* amorphous Ga-Zn mixed oxide with a molar Ga-to-Zn ratio of 1:1, O vacancy holding one H (charge 0; as H on metal; the missing O was bonded to 3 Ga; nearest metals Ga at 1.6 Å, Ga at 2.0 Å, Ga at 2.1 Å, Zn at 3.2 Å and Zn at 3.3 Å): LAK on r2SCAN geometries (remark: not checked against measurements; a learned potential made the glass; it may ionize in a larger cell; this form is never the stable one in HSE06) standard deviation σ of the entire In, Ga and H hyperfine pattern in ESR 79.7 mT, rms width of the whole ESR spectrum from In, Ga and H hyperfine coupling with the dominant nucleus omitted 40.2 mT, spin-density participation ratio normalised to a cell of about 160 atoms 0.050
* ZrO₂:V,N (P21/c monoclinic) with 6.25% cation-site V and 3.12% anion-site N, zero stress, one Zr₃₀V₂O₆₂N₂ special quasirandom structure (SQS): DFT (LDA) (remark: not checked against measurements) average high-frequency dielectric constant ε∞ 5.53
* Al₃Ni₂ (P3̄m1, trigonal), V_Al–F complex, lowest of the inequivalent Al sites, F coordinated by 2 Al, one Ni atom relocated from its own site to an Al site, vacancy formation included, F from HF releasing H₂, removed Al referenced to the pure element: r2SCAN+rVV10 on rescaled r2SCAN geometries (remark: not checked against measurements) dissolution energy neglecting zero-point vibrations 2.65 eV, E_sol incl. r2SCAN ZPE 2.59 eV
* amorphous In-Zn oxide (In:Zn = 1:1), O atom (bonded to 2 In and 2 Zn; 3.49 Å from the defect) at an O vacancy holding two H (charge +2; as one H on metal and a hydroxyl; the missing O was bonded to 2 In and 2 Zn; nearest metals Zn at 1.9 Å, In at 2.1 Å, Zn at 2.6 Å, In at 3.0 Å and In at 3.6 Å): HSE06 on r2SCAN geometries (remark: such values missed their lab check; a learned potential made the glass) oxygen-17 quadrupolar coupling C_Q 3.17 MHz
* HF-induced Si–C bond rupture in Si(OH)₃-CH₂Si(OH)₃ (a molecular model of SiC or SiCO) in aqueous media, 3 additional explicit water molecules, 1 M etchant, associative mechanism: ωB97M-V/C-PCM//B3LYP-D4 (remark: this method missed its lab check; the change with temperature is unreliable) log10 of the per-bond transition state theory rate in s⁻¹ at 80 °C in 1 M etchant -11.0
* reaction [Ce(HSO₄)(H₂O)₇]³⁺ ⇌ [Ce(SO₄)(H₂O)₇]²⁺ + H⁺ in aqueous solution, ligand, in any protonation state: sulfate: r2SCAN-D4/SMD//B3LYP-D4 with 12 explicit outer waters (remark: the same calculation in ωB97M-V/SMD missed its lab check; the method's mean absolute error on like measurements is 2.6 log units) acid dissociation exponent at 25 °C -8.6
* ScN (Fm-3m), in tension along [111], other stresses relaxed: RPBE true stress at 1% tensile strain 3.75 GPa, true stress at 2.5% tensile strain 9.42 GPa, true stress at 5% tensile strain 18.7 GPa, true stress at 7.5% tensile strain 27.5 GPa
* polar orthorhombic (Pca21) Hf0.5Zr0.5O2 with Al on 6.25% of the cation sites and Ta on 6.25% of the cation sites, (001) film at -2% biaxial strain, one quasi-random Hf14Zr14Al2Ta2O64 cell, uniform polarization reversal through the tetragonal structure: DFT (PBEsol) (remark: not checked against measurements; the tetragonal structure is distorted) energy barrier to polarisation reversal, ΔEb 62.2 meV per formula unit, reaction energy of polarization switching, E_final − E_initial, without dopant rearrangement 2.7 meV per formula unit, Psp (half the switching charge along c) 57.2 μC/cm²
* polar Pca2₁ HfO₂ containing In on 6.25% of cation sites together with compensating O-site vacancies on 1.56% of O sites, (111) film, equibiaxial strain -2%, one SQS realization (Hf₃₀In₂O₆₃), lowest unconstrained path found for polarization switching in 32 f.u.: DFT (LDA) (remark: not checked against measurements) energy barrier to polarisation reversal, ΔEb 29.1 meV per formula unit
* gaseous Co(vtms)(CO)2(NO), name: dicarbonyl(nitrosyl)(vinyltrimethylsilane)cobalt: ωB97M-V//ωB97X-D3(BJ) (remark: spin-contaminated) proportion of Co 3d character in the vertically ionised molecular orbital 42 %, proportion of N 2p character in the vertically ionised molecular orbital 20 %, proportion of O 2p character in the vertically ionised molecular orbital 18 %, proportion of C 2p character in the vertically ionised molecular orbital 14 %, hole-orbital weight outside the occupied free-atom shells (vertical ionization) 5 %, rms radius of the orbital vacated by ionization without geometry relaxation 1.8 Å
* low-density amorphous SiO₂, reaction Si-O + H2 → Si-H + H-O of one molecule with one Si-O bond, reactant geometry with the molecule by one typical bond, r(Si–O) = 1.62 Å, θ(Si–O–Si) = 129°, CN(attacked Si) = 4 O, CN(leaving O) = 2 Si: r2SCAN+rVV10 (remark: the glass is a bond-switching model) net Bader charge of the silicon atom under attack 3.26 e, partial charge (Bader) on the leaving O -1.62 e, Bader charge of the molecule-derived attacking H 0.01 e, transferred-H Bader charge -0.01 e
* Co(tmeda)Cl2 adsorbed on Co/Si-terminated CoSi(100) precovered with 5.1 CH3 per nm², 1.56 nm² cell, tmeda: tetramethylethylenediamine: optB88-vdW//rev-vdW-DF2 (remark: the same calculation in rev-vdW-DF2 missed its lab check on clean surfaces) adsorption energy, with more negative values meaning stronger binding -2.17 eV, adsorption energy difference from the bare surface (positive if weaker) 1.48 eV
* NiCl₂(101̄4), ligand transfer Cl* + Hdmae → dmae* + HCl (dmae = 2-dimethylaminoethoxide), which hands dmae to a top Ni atom (originally bonded to 5 Cl), surface unit cell of 1.44 nm²: ωB97M-V//r2SCAN+rVV10 (remark: not checked against measurements) adsorption energy of the unreacted molecule (negative = exothermic) -1.65 eV, reaction energy from the separated reactants to the adsorbed products, before desorption -0.78 eV, reaction energy with the surface in its lowest-energy configuration found, separated reactants to separated products -0.83 eV
* gaseous MgH(NEt2), name: (diethylamido)hydridomagnesium: G0W0@ωB97X-D3(BJ)//ωB97X-D3(BJ) binding energy of occupied level 1, counted from the highest, with levels of like energy grouped 7.6 eV
* the aqueous cleavage of the Si-O bond of Si(NH2)2(OH)-OSiH3 (a cluster model of silicon oxynitride) by H2F3⁻, 3 further explicit waters, etchant at 1 mol/L, associative path: PBE0-D3(BJ)/SMD//B3LYP-D4 (remark: this method missed its lab check; probably overstates the barrier, as another protonated group would leave first) ΔG‡ at 25 °C (maximum rise in G from the reactants or any prior minimum) 87.1 kJ mol⁻¹, log10 of the per-bond transition state theory rate in s⁻¹ at 25 °C in 1 M etchant -2.5
* beta-Si3N4 (P63/m), C on Si's site next to Hf on Si's site, charge +1, spin 1/2, about C1 symmetry, nucleus: Si with 4 N at 1.73 Å, 1.73 Å from the atom with the most spin: r2SCAN on HSE06 geometries (remark: the isotropic part lacks core polarization) Si-29 contact hyperfine constant 31.0 MHz, ²⁹Si anisotropic hyperfine parameter b (with A∥ = a + 2b) 0.49 MHz
* Mg at the Ir(111)/β-Si₃N₄(0001) coincidence interface, area per solute 1.60 nm², supercell with 25:3 surface cells, rotation angle 30°, in-plane strains in Si₃N₄ of 3.2% and 3.2%: DFT (r2SCAN) (remark: not checked against measurements; an idealized interface, with no sites tried inside the Si3N4; the fracture surfaces are metastable; includes a transfer of charge that parted faces wouldn't have) solute free-surface segregation energy, Si₃N₄ fracture surface vs bulk Ir substitutional site (negative if favourable) -0.94 eV
* wet-etch step in which aqueous OH⁻ breaks the In-N bond of the InN cluster model InCl₂(H₂O)-NHIn(OH)₂(H₂O), microsolvated by 3 additional H2O, c(etchant) = 1 mol/L, bond hydrolysis: ωB97M-V/SMD//B3LYP-D4 (remark: this method missed its lab check; the metal has fewer neighbors than in many solids, so may react far more easily than its film; the metal may hold too few waters; ωB97M-V's barriers on metals are below measured ones; forms with a further bridge, which can be much lower, were left out) gas-phase electronic contribution to the activation free energy at 25 °C 73.9 kJ mol⁻¹, implicit solvation contribution to the free energy barrier at 25 °C -16.6 kJ mol⁻¹, ZPE correction to the activation free energy at 25 °C -0.8 kJ mol⁻¹, thermal enthalpy contribution to ΔG‡ at 25 °C -1.7 kJ mol⁻¹, activation entropy term −TΔS‡ at 25 °C 3.1 kJ mol⁻¹
* gas-phase dissociative ionization e⁻ + Zr(NMe2)3(OSiH3) → Zr(NMe2)3 + SiH3O⁺ (rearranged) + 2 e⁻: ωB97M-V//ωB97X-D3(BJ) (remark: not checked against measurements) 0 K thermochemical threshold energy 12.01 eV
* GaMe3 adsorbed on AlN(10-10), with one OH on each top Al and one H on each top N, coverage 1.08 per nm², intact: r2SCAN+rVV10 (remark: the surface is metastable, as it has a lower form) shortest adsorbate–surface Ga–O distance 2.10 Å, largest change in Ga–C bond distance upon adsorption 0.043 Å
* cleavage of Ga-O in Ga(OH)₂(H₂O)-OGa(OH)₂(H₂O) by HOOC-COOH in water, Ga(OH)₂(H₂O)-OGa(OH)₂(H₂O) being a cluster model of Ga₂O₃, plus 3 explicit H2O, etchant conc. 1 M, route beginning with attachment of the incoming group to the metal: ωB97M-V/C-PCM//B3LYP-D4 (remark: this method missed its lab check; no saddle was found, so a constrained structure stands in for it; includes the metal's uptake of water; the metal may hold too few waters; forms with a further bridge, which can be much lower, were left out) Gibbs energy at 25 °C of the second transition state, where the gallium–oxygen bond forms, referenced to infinitely separated reactants -37.3 kJ mol⁻¹
* OSi2≡Si• centre near the SiO₂ interface on Si(001) (model 3), 0.7 Å into the Si from interface 2, total charge 0, reaction: Si-H + H′2 → Si-H′ + HH′: DFT (r2SCAN) (remark: one path at one site in one model; the products have a lower arrangement; only H's modes are counted; the same calculation in HSE06 missed its lab check) zero-point energy correction to the forward activation energy, with hydrogen -0.071 eV, ZPE correction to the forward barrier (D) -0.050 eV, ZPE correction to the reverse activation energy (H) -0.054 eV, zero-point contribution to the barrier of the back reaction with deuterium -0.038 eV, ΔE_ZPE (reaction, H) -0.017 eV, reaction-energy shift from zero-point motion for ²H -0.012 eV
* free-standing (011) slab of polar orthorhombic (Pca21) Hf₀.₅Zr₀.₅O₂ with 12 cation layers, P ∥ c, alt. Hf/Zr planes, F⁻ ads. on (+) face, O swapped for F on (−) face, 1 each per 37 Å²: LDA on r2SCAN+rVV10 geometries (remark: not checked against measurements; the bare film is only metastable) energy change relative to the clean slab per surface charge pair added, with HF uptake and H₂O release (negative if favourable) -4.971 eV
* amorphous Ga-Zn mixed oxide with a molar Ga-to-Zn ratio of 2:1, O atom (neighbours Ga at 1.87 Å (which has 4 O), Ga at 1.93 Å (5 O), Zn at 1.94 Å (4 O); 2.36 Å from the defect) at interstitial H (charge -1; as H on metal; nearest metals Ga at 1.5 Å, Zn at 2.2 Å, Ga at 2.7 Å, Ga at 3.2 Å and Zn at 3.7 Å): HSE06 ΔSCF on r2SCAN geometries (remark: not checked against measurements; a learned potential made the glass; usually not the lowest form at this charge; without the cell's charged background, about 0.2 eV higher per unit of positive charge) O 1s core-level shift (CLS) from the mean O binding energy in the pristine film -0.52 eV